First-principles data

At the PBEsol level, a substitutional tin impurity at the antimony site (SnSb) in trigonal Ba₂SrSb₂ [P3̄m1, no. 164] (1 of 12 replaced) shows a substitution energy of 1.44 eV.
According to SOGGA, a substitutional copper impurity at the zinc site (CuZn) (site 2 of 3) in orthorhombic Ba₂Zn₄AlSn₃ [C222, no. 21] (1 of 12 replaced) (remark: doubtful: it includes the strain energy of another functional's geometry) has a substitution energy of 0.24 eV.
At the LDA level, a substitutional nitrogen impurity at the sulfur site (NS) (site 2 of 4) in triclinic ordered HfSSe₀.₅Te₀.₅ [P1, no. 1] (1 of 8 replaced) (remark: doubtful: it includes the strain energy of another functional's geometry) shows a substitution energy of 0.34 eV.
At the r2SCAN+rVV10 level, neutral interstitial germanium (Geᵢ) in tetragonal ordered Ge₀.₄Si₀.₆ [I4̄m2, no. 119] (Si-rich case, periodic cell with 50 atoms) (remark: doubtful: it includes the strain energy of another functional's geometry) shows a formation energy E_f of 4.46 eV.
According to HSE06, a (001)-oriented surface of tetragonal La₄YSe₅ [I4/m, no. 87] (slab thickness = 11.9 Å) (remark: doubtful: it includes the strain energy of another functional's geometry) has a surface energy per unit area of 0.49 J/m^2.
According to r2SCAN-L, W substituting for Nb in NbCrN [P4/nmm] (1 in 8) has a substitution energy of 1.86 eV.
According to r2SCAN+rVV10, a substitutional cadmium impurity at the calcium site (CdCa) in tetragonal Ca₂MnPd₃As₄ [P4̄m2, no. 115] (1 of 8 replaced) has a density of states within about 0.4 eV of the Fermi energy of 0.377 states/eV per atom, a spin polarisation near the Fermi level of 12.82 % and a maximum local spin moment of 4.079 Bohr magnetons.
At the optPBE-vdW level, a substitutional gold impurity at the zinc site (AuZn) in monoclinic La₂Pt₃Zn₂ [P2₁/m, no. 11] (1 of 8 replaced) (remark: doubtful: it includes the strain energy of another functional's geometry) shows a substitution energy of 0.16 eV.
At the rev-vdW-DF2 level, monoclinic ordered ZrTe₂.₅S₀.₅ [Pm, no. 6] shows a density of states within about 0.4 eV of the Fermi energy of 0.256 states/eV per atom and an alloy formation enthalpy from the P21/m parent compounds ZrS₃ and ZrTe₃ of 27.43 meV/atom.
According to HSE06, a neutral germanium vacancy defect (VGe) in hexagonal Cu₃Ge (copper germanide) [P6₃/mmc, no. 194] (Cu-rich case, periodic cell with 24 atoms) (remark: doubtful: it includes the strain energy of another functional's geometry) has a formation energy E_f of 0.74 eV.
According to HSE06, a (010)-oriented surface of orthorhombic Sc₆NiGa₅ [Cmmm, no. 65] (slab thickness = 20.8 Å) has a theoretical band gap E_g of 0.00 eV.
At the r2SCAN level, a neutral selenium vacancy defect (VSe) in hexagonal Lu₂O₂Se (lutetium oxyselenide) [P6₃/mmc, no. 194] (30-atom supercell) shows an average outward relaxation of the first-neighbor shell around the defect of -0.029 Å and a maximum atomic displacement in the host lattice of 0.029 Å.
At the r2SCAN level, a (001)-oriented surface of orthorhombic LaNiGe₂ [Pnma, no. 62] (slab thickness = 15.7 Å) shows a surface energy per unit area of 1.23 J/m^2.
At the HSE06 level, a neutral Zn vacancy (site 1 of 3) in HgZn5Te6 [R3] (24-atom cell, from the pure elements) (remark: doubtful: it includes the strain energy of another functional's geometry) shows a formation energy E_f of 3.15 eV.
According to HSE06, a neutral oxygen vacancy defect (VO) (3-fold site) in orthorhombic PdAgO₃ [Cmmm, no. 65] (30-atom cell, μ_i = μ_i(pure element)) (remark: doubtful: it includes the strain energy of another functional's geometry) has a formation energy E_f of 0.93 eV.
According to PBEsol, a (100)-oriented surface of monoclinic YHOSe [P2₁/m, no. 11] (slab thickness = 5.1 Å) has a theoretical band gap E_g of 2.49 eV.